Task: estimate the r2SCAN result for NbN (Fm-3m, no. 225) (sheared along [1-10] on the (110) plane with hydrostatic pressure held at 4 GPa, remaining stresses relaxed, stress and strain referenced to the hydrostatically compressed crystal) (remark: in r2SCAN the structure is unstable, or nearly so, even before it's strained).
Answer: strain enthalpy at 1.4% shear strain 1.9 meV atom⁻¹, strain enthalpy at 3.5% shear strain 11.5 meV atom⁻¹, strain enthalpy at 7% shear strain 43.4 meV atom⁻¹, strain enthalpy at 10.5% shear strain 92.3 meV atom⁻¹, strain enthalpy at 14% shear strain 151.9 meV atom⁻¹ and strain enthalpy at 17.5% shear strain 217.0 meV atom⁻¹